Calculated properties

Task: estimate the MS-B86bl result for monoclinic TaPtSe₄ (C2/c) (remark: doubtful: it includes the strain energy of another functional's geometry).
Answer: energy relative to the P-3m1 order with 0% unlike pairs 94.03 meV/atom

Task: estimate the HSE06 result for hexagonal ScTiPbN (P6₃mc) (remark: doubtful: it includes the strain energy of another functional's geometry).
Answer: energy relative to the P-3m1 order with 0% unlike pairs 17.65 meV/atom

Task: estimate the WC result for hexagonal TiNbAlC (P-6m2) (remark: doubtful: it includes the strain energy of another functional's geometry).
Answer: energy relative to the P-3m1 order with 0% unlike pairs 3.121 meV/atom